DFT results

We ran r2SCAN+rVV10 on AuCuIn$_{2}$ (space group No. 156) (remark: doubtful) and found that its mean Fermi velocity is 8.630 10⁵ m/s.

When NaHSe (sodium hydrogen selenide) (space group No. 129) is calculated with DFT (LDA), the median energy of the optical transitions is 6.016 eV.

We ran r2SCAN+rVV10 on InSb4Se7 (space group P-3m1) (on the lattice of InSb4Te7) and found that its density of states within about 0.4 eV of the Fermi level is 0.266 states/eV per atom.

We ran TPSS on W2B (space group I4/mcm) (-2.25% uniaxial strain along [001], other dimensions held) and found that its density of states within about 0.2 eV of the Fermi level is 0.582 states/eV per atom.

We ran DFT-r2SCAN on ZrMoSi (space group No. 139) and found that its energy of formation is -0.68 eV/atom.

We ran DFT-PBEsol on Y2Co5P2 (space group P4/mmm) (-1.5% biaxial strain in the (001) plane) and found that its volume is 13.3 Å³/atom.

When LaCoInGaBi (space group No. 1) is calculated with DFT-PBEsol, the density of states within about 0.4 eV of the Fermi level is 0.400 states/eV per atom and the energy relative to the Pmmm order is 68.63 meV/atom.

We ran DFT-r2SCAN on GeIrF$_{6}$ (space group No. 148) and found that its density of states within about 0.4 eV of the Fermi level is 0.296 states/eV per atom.

When Ga$_{6}$As$_{3}$P$_{2}$Sb (space group No. 8) ([001] axis strained uniaxially by +3%) is calculated with LC-ωPBE, the onset of strong absorption (10 per μm) is 5.629 eV, the reflectance at 589 nm is 20.40 %, the refractive index at 193 nm is 4.204 and the extinction coefficient at 193 nm is 1.120.

When CoPt3Pd4 (space group C2/m) (on the lattice of CoPt3Ni4) is calculated with DFT-PBEsol, the density of states within about 0.2 eV of the Fermi level is 1.220 states/eV per atom, the spin polarisation near the Fermi level is -17.78 % and the largest spin moment on one atom is 1.905 μB.

When tetragonal La₂DyAg (space group No. 139) is calculated with DFT-PBEsol, the net moment is 1.18 μB/atom.

When V$_{2}$IrRh (space group No. 65) ([100], [001] shear strain component = +1.8%) is calculated with PET-MAD-S 1.6 (machine-learned potential), the energy relative to the unstrained cell is 1.176 meV/atom and the shear stress is 1.541 GPa.

We ran DFT-r2SCAN on La2Pd2Cd (space group P4/mbm) (remark: doubtful) and found that its density of states within about 0.2 eV of the Fermi level is 0.722 states/eV per atom.

When Y$_{2}$TiN$_{3}$ (space group No. 65) is calculated with DFT-r2SCAN, the density of states within about 0.4 eV of the Fermi level is 0.286 states/eV per atom.

We ran PET-OMat-S (machine-learned potential) on Sc$_{2}$N (space group No. 186) and found that its volume is 16.2 Å³/atom.

When CBr4N2S3 (space group Pna21) (at 3 GPa) is calculated with rVV10, the hole mass (harmonic mean over directions) is 2.016 m_e.